Computed values

r²SCAN run on ordered PtPdGe₀.₅Si₀.₅ (Cm), uniaxial strain ε = -2.4% along [010] finished: calculated VBM–CBM gap = 0.00 eV
HSE06 run on SnC₃O₈ (C2), in the GeC₃O₈ lattice finished: calculated VBM–CBM gap = 5.06 eV
rSCAN run on SnGeS3Se (P1), +3% biaxial strain in the (001) plane finished: calculated VBM–CBM gap = 2.37 eV
r2SCAN+rVV10 run on SnPI (P3m1) finished: calculated VBM–CBM gap = 0.28 eV
HSE06@PBE run on ordered Hf₀.₅Zr₀.₅O₂ (P2₁/m), biaxially strained by +2% in the (001) plane, cell otherwise fixed finished: calculated VBM–CBM gap = 6.22 eV
optB88-vdW run on manganese cobalt nickel nitride (Mn₃Co₃Ni₂N₂) (P4̄m2) finished: calculated VBM–CBM gap = 0.00 eV
mBJ run on ordered Hf₀.₂₅Ti₀.₇₅O₂ (P4̄m2) finished: calculated VBM–CBM gap = 3.14 eV
PBEsol run on ScZrCo₂In intermetallic (Cmmm), pressure: 5 GPa finished: calculated VBM–CBM gap = 0.00 eV